1. MgHgSe2 (I-42d), Ag substituting for Mg, 1 in 10: r²SCAN+D3(BJ) substitution energy 3.6 eV
2. Au3Sb2 (R-3m), Pb substituting for Sb, 1 in 14: r²SCAN+SOC (remark: doubtful: it includes the strain energy of another functional's geometry) substitution energy 0.0 eV
3. Tl₃ClBr₂ (C2/m, monoclinic), S_Cl, on 1 of 5 sublattice sites: r2SCAN (remark: doubtful) substitution energy 2.5 eV
4. AlB2-type TiB2 (P6/mmm), Pt substituting for Ti, 1 in 8: OFR2 (remark: doubtful: it includes the strain energy of another functional's geometry) substitution energy 5.3 eV
5. MgPb₃S₄ (C2/m, monoclinic), Ag_Mg, on 1 of 6 sublattice sites: r2SCAN substitution energy 3.2 eV
6. MnAl6 (Cmcm), Li substituting for Al (site 1 of 3), 1 in 24: PBEsol substitution energy 0.6 eV
7. Nb₂TiSiC₄ (P3m1, trigonal), Bi_Nb (site 2 of 2), on 1 of 8 sublattice sites: PBEsol substitution energy 3.6 eV
8. Au₆CuIn₃ (R3̄, rhombohedral), Pd_Au (next to 5 Au, 1 Cu and 5 In), on 1 of 24 sublattice sites: PBEsol substitution energy -0.5 eV
9. Ba2H2O2ClI (P3m1), Se substituting for Cl, 1 in 4: MACE-MPA-0+D3(BJ) (machine-learned potential) substitution energy 2.6 eV
10. MgCd₄Hg₃S₈ (P3m1, trigonal), Al_Hg (site 3 of 3), on 1 of 9 sublattice sites: r²SCAN+D3(BJ) substitution energy -1.7 eV
11. Pt₄GaSi (P4/mmm, tetragonal), Cu_Ga, on 1 of 4 sublattice sites: PET-OMAD-S (machine-learned potential) substitution energy 1.9 eV
12. TiNbCo4Ag2 (P-4m2), W substituting for Nb, 1 in 4: r2SCAN (remark: doubtful) substitution energy 1.2 eV
13. cinnabar-type HgSe (P3221), B substituting for Hg, 1 in 12: PET-OMat-S (machine-learned potential) substitution energy 1.1 eV
14. ZrMoSe₃Te (P3m1, trigonal), Cl_Se (site 2 of 3), on 1 of 12 sublattice sites: SCAN+rVV10 (remark: doubtful: it includes the strain energy of another functional's geometry) substitution energy 0.4 eV
15. PtSTe (Pm, monoclinic), Se_S (site 3 of 4), on 1 of 16 sublattice sites: PET-OMat-S (machine-learned potential) (remark: doubtful: it includes the strain energy of another functional's geometry) substitution energy -0.2 eV
16. BaO (P42/mnm), Sr substituting for Ba, 1 in 16: r²SCAN+D3(BJ) (remark: doubtful: it includes the strain energy of another functional's geometry) substitution energy -0.2 eV
17. HfZr₂TiSe₈ (P3m1, trigonal), P_Se (site 7 of 8), on 1 of 32 sublattice sites: vdW-DF3-opt2 substitution energy 1.7 eV
18. TiNbCo6 (Fm-3m), V substituting for Ti, 1 in 4: HSE06 (remark: doubtful: it includes the strain energy of another functional's geometry) substitution energy 0.7 eV
19. γ-TiAl (P4/mmm), Ag substituting for Ti, 1 in 16: HSE06 substitution energy 1.0 eV
20. Y₂Zn₅Si (P2₁/m, monoclinic), Al_Zn (3-fold site), on 1 of 20 sublattice sites: r²SCAN+SOC (remark: doubtful: it includes the strain energy of another functional's geometry) substitution energy -0.2 eV
21. Cu₂HgGeSe₂Te₂ (C2, monoclinic), Cd_Hg, on 1 of 4 sublattice sites: r2SCAN substitution energy -0.8 eV
22. Be₂SeTe (I4̄2d, tetragonal), Bi_Te, on 1 of 16 sublattice sites: r2SCAN substitution energy 2.8 eV
23. In₂Ga₂Al₃N₇ (Cm, monoclinic), Mg_Al (site 3 of 3), on 1 of 6 sublattice sites: PET-OMat-S (machine-learned potential) substitution energy 2.4 eV
24. TlCl (Fm-3m), Pb substituting for Tl, 1 in 16: vdW-DF3-opt1 (remark: doubtful: it includes the strain energy of another functional's geometry) substitution energy 1.2 eV
25. L12 CrPt₃ (Pm3̄m, cubic), In_Cr, on 1 of 8 sublattice sites: BLYP (remark: doubtful: it includes the strain energy of another functional's geometry) substitution energy 0.1 eV
26. Cu3PSe4 (Pmn21), Pb substituting for Cu (site 1 of 2), 1 in 12: PBEsol substitution energy 0.7 eV
27. Li₂AgInCl₆ (R3, rhombohedral), Hg_In, on 1 of 4 sublattice sites: r2SCAN substitution energy 3.3 eV
28. Sr₅Bi₂O₂ (P4/mmm, tetragonal), S_O, on 1 of 8 sublattice sites: r2SCAN (remark: doubtful) substitution energy 1.7 eV
29. chalcopyrite cadmium germanium phosphide (I4̄2d, tetragonal), Bi_P, on 1 of 16 sublattice sites: LDA (remark: doubtful: it includes the strain energy of another functional's geometry) substitution energy 1.1 eV
30. Mn₃Co₄Pt (P4̄m2, tetragonal), Fe_Co (site 2 of 3), on 1 of 16 sublattice sites: PBEsol (remark: doubtful) substitution energy -0.3 eV
31. PdCoO₂ delafossite, Si_O, on 1 of 14 sublattice sites: r2SCAN substitution energy 5.1 eV
32. IrRh4 (R-3m), Pd substituting for Rh (next to 3 Ir and 9 Rh), 1 in 28: PBEsol substitution energy 0.3 eV